formula & symmetry & system & method & theoretical first bright exciton energy (based on the G0W0 gap) [eV] \\
\hline
CsTa(PO₄)₂ & P3̄, no. 147 & gap: G0W0 & the Bethe-Salpeter equation (on r2SCAN's bands, from G0W0's gap) & 5.48 \\